{"formula": "Y₃PdPt", "sg": "P1̄", "xc": "r2SCAN", "ħω_p [eV]": 2.75, "rms Fermi velocity ⟨v_F²⟩^(1/2) [×10⁵ m/s]": 2.93, "product of electrical resistivity ρ and carrier mean free path λ [×10⁻¹⁶ Ω m²]": 20.5, "lowest Drude plasma frequency [eV]": 2.41, "max. plasma freq. [eV]": 2.99, "ρ × λ (best axis) [×10⁻¹⁶ Ω m²]": 17.5}
{"formula": "Cu₂AlGeS₄", "sg": "I4̄2m", "xc": "r2SCAN", "ħω_p [eV]": 2.35, "rms Fermi velocity ⟨v_F²⟩^(1/2) [×10⁵ m/s]": 3.57, "product of electrical resistivity ρ and carrier mean free path λ [×10⁻¹⁶ Ω m²]": 33.1, "lowest Drude plasma frequency [eV]": 0.91, "max. plasma freq. [eV]": 2.80, "ρ × λ (best axis) [×10⁻¹⁶ Ω m²]": 23.9}
{"formula": "CrNi₂Pd₆", "sg": "Fmmm", "xc": "r2SCAN", "ħω_p [eV]": 5.64, "rms Fermi velocity ⟨v_F²⟩^(1/2) [×10⁵ m/s]": 4.44, "product of electrical resistivity ρ and carrier mean free path λ [×10⁻¹⁶ Ω m²]": 8.35, "lowest Drude plasma frequency [eV]": 5.47, "max. plasma freq. [eV]": 5.88, "ρ × λ (best axis) [×10⁻¹⁶ Ω m²]": 7.63}
{"formula": "Sc₄GeCBi", "sg": "Cmcm", "xc": "r2SCAN", "ħω_p [eV]": 2.18, "rms Fermi velocity ⟨v_F²⟩^(1/2) [×10⁵ m/s]": 2.29, "product of electrical resistivity ρ and carrier mean free path λ [×10⁻¹⁶ Ω m²]": 25.7, "lowest Drude plasma frequency [eV]": 2.08, "max. plasma freq. [eV]": 2.25, "ρ × λ (best axis) [×10⁻¹⁶ Ω m²]": 24.1}
{"formula": "Ba3Pd4Zn2In2", "sg": "P-3m1", "xc": "r2SCAN", "ħω_p [eV]": 3.68, "rms Fermi velocity ⟨v_F²⟩^(1/2) [×10⁵ m/s]": 6.23, "product of electrical resistivity ρ and carrier mean free path λ [×10⁻¹⁶ Ω m²]": 24.2, "lowest Drude plasma frequency [eV]": 2.94, "max. plasma freq. [eV]": 4.00, "ρ × λ (best axis) [×10⁻¹⁶ Ω m²]": 19.9}
{"formula": "Y₆NiBi₂", "sg": "P6̄2m", "xc": "r²SCAN+rVV10", "ħω_p [eV]": 2.22, "rms Fermi velocity ⟨v_F²⟩^(1/2) [×10⁵ m/s]": 3.05, "product of electrical resistivity ρ and carrier mean free path λ [×10⁻¹⁶ Ω m²]": 33.0, "lowest Drude plasma frequency [eV]": 1.41, "max. plasma freq. [eV]": 3.28, "ρ × λ (best axis) [×10⁻¹⁶ Ω m²]": 15.9}
{"formula": "La3CoAg", "sg": "C2/m", "xc": "r2SCAN", "ħω_p [eV]": 2.07, "rms Fermi velocity ⟨v_F²⟩^(1/2) [×10⁵ m/s]": 2.54, "product of electrical resistivity ρ and carrier mean free path λ [×10⁻¹⁶ Ω m²]": 31.6, "lowest Drude plasma frequency [eV]": 1.82, "max. plasma freq. [eV]": 2.39, "ρ × λ (best axis) [×10⁻¹⁶ Ω m²]": 26.3}
{"formula": "LiBa₂Pb₆", "sg": "Fm3̄m", "xc": "r2SCAN", "ħω_p [eV]": 2.96, "rms Fermi velocity ⟨v_F²⟩^(1/2) [×10⁵ m/s]": 6.06, "product of electrical resistivity ρ and carrier mean free path λ [×10⁻¹⁶ Ω m²]": 35.8}
{"formula": "Ca₂MgZn₂", "sg": "Cmmm", "xc": "r2SCAN", "ħω_p [eV]": 4.86, "rms Fermi velocity ⟨v_F²⟩^(1/2) [×10⁵ m/s]": 6.18, "product of electrical resistivity ρ and carrier mean free path λ [×10⁻¹⁶ Ω m²]": 14.1, "lowest Drude plasma frequency [eV]": 3.62, "max. plasma freq. [eV]": 5.48, "ρ × λ (best axis) [×10⁻¹⁶ Ω m²]": 11.2}
{"formula": "NaZr₂AsTe₂", "sg": "R3̄m", "xc": "r²SCAN+rVV10", "ħω_p [eV]": 3.05, "rms Fermi velocity ⟨v_F²⟩^(1/2) [×10⁵ m/s]": 5.34, "product of electrical resistivity ρ and carrier mean free path λ [×10⁻¹⁶ Ω m²]": 30.3, "lowest Drude plasma frequency [eV]": 0.92, "max. plasma freq. [eV]": 3.67, "ρ × λ (best axis) [×10⁻¹⁶ Ω m²]": 20.8}
{"formula": "Lu₃Ni₆Si₂", "sg": "Im3̄m", "xc": "r2SCAN", "ħω_p [eV]": 1.56, "rms Fermi velocity ⟨v_F²⟩^(1/2) [×10⁵ m/s]": 2.36, "product of electrical resistivity ρ and carrier mean free path λ [×10⁻¹⁶ Ω m²]": 50.6}
{"formula": "β-Ni₃Sb", "xc": "r2SCAN", "ħω_p [eV]": 6.44, "rms Fermi velocity ⟨v_F²⟩^(1/2) [×10⁵ m/s]": 5.74, "product of electrical resistivity ρ and carrier mean free path λ [×10⁻¹⁶ Ω m²]": 6.83}
{"formula": "Y₂NiSi", "sg": "P2₁/m", "xc": "r2SCAN", "ħω_p [eV]": 2.00, "rms Fermi velocity ⟨v_F²⟩^(1/2) [×10⁵ m/s]": 3.19, "product of electrical resistivity ρ and carrier mean free path λ [×10⁻¹⁶ Ω m²]": 42.9, "lowest Drude plasma frequency [eV]": 1.02, "max. plasma freq. [eV]": 2.51, "ρ × λ (best axis) [×10⁻¹⁶ Ω m²]": 28.9}
{"formula": "CaFe₂Al₁₀", "sg": "Cmcm", "xc": "r2SCAN", "ħω_p [eV]": 2.21, "rms Fermi velocity ⟨v_F²⟩^(1/2) [×10⁵ m/s]": 4.13, "product of electrical resistivity ρ and carrier mean free path λ [×10⁻¹⁶ Ω m²]": 49.3, "lowest Drude plasma frequency [eV]": 2.11, "max. plasma freq. [eV]": 2.30, "ρ × λ (best axis) [×10⁻¹⁶ Ω m²]": 48.4}
{"formula": "LaAgIn", "sg": "P6̄2m", "xc": "r2SCAN", "ħω_p [eV]": 2.67, "rms Fermi velocity ⟨v_F²⟩^(1/2) [×10⁵ m/s]": 3.51, "product of electrical resistivity ρ and carrier mean free path λ [×10⁻¹⁶ Ω m²]": 25.5, "lowest Drude plasma frequency [eV]": 2.21, "max. plasma freq. [eV]": 3.41, "ρ × λ (best axis) [×10⁻¹⁶ Ω m²]": 15.6}
{"formula": "Ni2Pt", "sg": "Cmcm", "xc": "r2SCAN", "ħω_p [eV]": 5.79, "rms Fermi velocity ⟨v_F²⟩^(1/2) [×10⁵ m/s]": 3.84, "product of electrical resistivity ρ and carrier mean free path λ [×10⁻¹⁶ Ω m²]": 7.13, "lowest Drude plasma frequency [eV]": 5.59, "max. plasma freq. [eV]": 6.13, "ρ × λ (best axis) [×10⁻¹⁶ Ω m²]": 6.31}
{"formula": "Sr₃Ag₇Ge₄", "sg": "C2/m", "xc": "r2SCAN", "ħω_p [eV]": 3.13, "rms Fermi velocity ⟨v_F²⟩^(1/2) [×10⁵ m/s]": 4.84, "product of electrical resistivity ρ and carrier mean free path λ [×10⁻¹⁶ Ω m²]": 25.2, "lowest Drude plasma frequency [eV]": 2.30, "max. plasma freq. [eV]": 4.21, "ρ × λ (best axis) [×10⁻¹⁶ Ω m²]": 14.1}
{"formula": "Ca₆InO₈", "sg": "Fm3̄m", "xc": "r2SCAN", "ħω_p [eV]": 0.82, "rms Fermi velocity ⟨v_F²⟩^(1/2) [×10⁵ m/s]": 1.10, "product of electrical resistivity ρ and carrier mean free path λ [×10⁻¹⁶ Ω m²]": 85.1, "spin polarization P of the electric current [%]": -100}
{"formula": "Gd₂Zn₁₇", "sg": "R3̄m", "xc": "r2SCAN", "ħω_p [eV]": 3.95, "rms Fermi velocity ⟨v_F²⟩^(1/2) [×10⁵ m/s]": 6.69, "product of electrical resistivity ρ and carrier mean free path λ [×10⁻¹⁶ Ω m²]": 22.0, "lowest Drude plasma frequency [eV]": 3.92, "max. plasma freq. [eV]": 3.99, "ρ × λ (best axis) [×10⁻¹⁶ Ω m²]": 21.9}
{"formula": "Ba2In", "sg": "I4/mmm", "xc": "r2SCAN", "ħω_p [eV]": 2.25, "rms Fermi velocity ⟨v_F²⟩^(1/2) [×10⁵ m/s]": 4.16, "product of electrical resistivity ρ and carrier mean free path λ [×10⁻¹⁶ Ω m²]": 44.6, "lowest Drude plasma frequency [eV]": 1.75, "max. plasma freq. [eV]": 2.47, "ρ × λ (best axis) [×10⁻¹⁶ Ω m²]": 35.7}
{"formula": "Y₆AgSe₅", "sg": "C2/m", "xc": "r2SCAN", "ħω_p [eV]": 2.46, "rms Fermi velocity ⟨v_F²⟩^(1/2) [×10⁵ m/s]": 3.82, "product of electrical resistivity ρ and carrier mean free path λ [×10⁻¹⁶ Ω m²]": 33.8, "lowest Drude plasma frequency [eV]": 2.19, "max. plasma freq. [eV]": 2.66, "ρ × λ (best axis) [×10⁻¹⁶ Ω m²]": 28.8}
{"formula": "TiPdIn", "sg": "P6₃/mmc", "xc": "r2SCAN", "ħω_p [eV]": 2.32, "rms Fermi velocity ⟨v_F²⟩^(1/2) [×10⁵ m/s]": 2.40, "product of electrical resistivity ρ and carrier mean free path λ [×10⁻¹⁶ Ω m²]": 24.1, "lowest Drude plasma frequency [eV]": 2.11, "max. plasma freq. [eV]": 2.69, "ρ × λ (best axis) [×10⁻¹⁶ Ω m²]": 17.5}
{"formula": "Y₃MgFe₈", "sg": "R3m", "xc": "r2SCAN", "ħω_p [eV]": 2.89, "rms Fermi velocity ⟨v_F²⟩^(1/2) [×10⁵ m/s]": 2.86, "product of electrical resistivity ρ and carrier mean free path λ [×10⁻¹⁶ Ω m²]": 22.6, "lowest Drude plasma frequency [eV]": 2.85, "max. plasma freq. [eV]": 2.96, "ρ × λ (best axis) [×10⁻¹⁶ Ω m²]": 18.5}
{"formula": "WMo₂", "sg": "P1̄", "xc": "r2SCAN", "ħω_p [eV]": 7.63, "rms Fermi velocity ⟨v_F²⟩^(1/2) [×10⁵ m/s]": 8.52, "product of electrical resistivity ρ and carrier mean free path λ [×10⁻¹⁶ Ω m²]": 7.62, "lowest Drude plasma frequency [eV]": 7.13, "max. plasma freq. [eV]": 7.94, "ρ × λ (best axis) [×10⁻¹⁶ Ω m²]": 6.98}